{"formula": "Ba3WO6", "sg": "Fm-3m", "xc": "PBEsol", "effective mass of electrons [m₀]": 0.65}